Simulation summary

## the first intermediate in the aqueous cleavage of the Ge-Si bond of GeH(SiH3)(OH)-SiH3 (a cluster model of SiGe) by water (helped by NH3), 3 further explicit waters, etchant at 1 mol/L, associative path; at this point: adduct
B3LYP-D4/C-PCM results
d(Ge–Si) for the bond to the leaving group: 2.390 angstrom

## the first transition state in the aqueous oxidation of the Ge-Si bond of Ge(SiH3)(OH)2-SiH3 (a cluster model of SiGe) by HO2⁻, 2 further explicit waters, etchant at 1 mol/L, multistep oxidation; at this point: Si-O forms
B3LYP-D4/C-PCM results
d(Ge–Si) for the bond to the leaving group: 2.413 angstrom
magnitude of the imaginary wavenumber: 61 cm^-1

## second activated complex formed as F⁻ breaks the Ge–Si bond of GeH2(SiH3)-SiH3 (a cluster mimicking SiGe) in aqueous solution, 2 further explicit waters, etchant at 1 mol/L, direct path with no adduct; at this point: H transfer
B3LYP-D4/C-PCM results
d(Ge–Si) for the bond to the leaving group: 4.252 angstrom
magnitude of the imaginary wavenumber: 1063 cm^-1

## first intermediate in the aqueous cleavage of the Ge-Si bond of Ge(OH)2-Si on an edge of a ten-atom cage cut from silicon and capped with H, as on a (100) face, with Si elsewhere (a cluster model of SiGe) by HF, 3 further explicit waters, etchant at 1 mol/L, associative path; at this point: adduct
B3LYP-D4/C-PCM results
d(Ge–Si) for the bond to the leaving group: 2.407 angstrom
Ge-F bond length (entering group): 2.121 angstrom
angle θ between the newly formed bond and the bond to the leaving group (LG): 85 °

## the intermediate in the aqueous oxidation of the Ge-Si bond of Ge(OH)-Si at a corner of a ten-atom cage cut from silicon and capped with H, as on a (111) face, with Si elsewhere (a cluster model of SiGe) by HO2⁻, 3 further explicit waters, etchant at 1 mol/L, multistep oxidation; at this point: with the bond whole
B3LYP-D4/C-PCM results
d(Ge–Si) for the bond to the leaving group: 2.408 angstrom

## the intermediate in the aqueous cleavage of the Ge-Si bond of GeH3-SiH3 (a cluster model of SiGe) by water (helped by NH3), 3 further explicit waters, etchant at 1 mol/L, direct path with no adduct; at this point: with the bond broken and a new group on the center
B3LYP-D4/C-PCM results
d(Ge–Si) for the bond to the leaving group: 4.464 angstrom
Ge-O bond length (entering group): 1.829 angstrom
angle θ between the newly formed bond and the bond to the leaving group (LG): 40 °

## the second transition state in the aqueous oxidation of the Ge-Si bond of GeH2(OH)-SiH3 (a cluster model of SiGe) by H2O2 with F⁻, 3 further explicit waters, etchant at 1 mol/L, its parts already together, multistep oxidation; at this point: Ge-O forms, Ge-Si breaks and O-O breaks
B3LYP-D4/C-PCM results
d(Ge–Si) for the bond to the leaving group: 2.596 angstrom
magnitude of the imaginary wavenumber: 352 cm^-1
forming Ge–O bond distance: 2.651 angstrom
angle between the incoming and leaving groups at the reaction center: 39 °

## first transition state in the aqueous oxidation of the Ge-Si bond of Ge(OH)-Si at a corner of a ten-atom cage cut from silicon and capped with H, as on a (111) face, with Si elsewhere (a cluster model of SiGe) by H2O2, 3 further explicit waters, etchant at 1 mol/L, multistep oxidation; at this point: Si-O forms and 3 H transfers
B3LYP-D4/C-PCM results
d(Ge–Si) for the bond to the leaving group: 2.406 angstrom
magnitude of the imaginary wavenumber: 594 cm^-1

## the second transition state in the aqueous oxidation of the Ge-Si bond of GeH2F-SiH3 (a cluster model of SiGe) by peracetic acid, 3 further explicit waters, etchant at 1 mol/L, multistep oxidation; at this point: Ge-O forms, Ge-Si breaks, O-O breaks and H transfer
B3LYP-D4/C-PCM results
d(Ge–Si) for the bond to the leaving group: 2.468 angstrom
magnitude of the imaginary wavenumber: 461 cm^-1
forming Ge–O bond distance: 2.689 angstrom
angle between the incoming and leaving groups at the reaction center: 41 °